DFT results

Within evGW0@r²SCAN, cubic Pb2YSbO6 [Fm-3m, #225] is found to have a calculated band gap of 2.81 eV.

Within DD-PBE0, monoclinic GaAl2P3 [Cc, #9] (+2% uniaxial strain along [100], other dimensions held) is found to have a calculated band gap of 2.15 eV.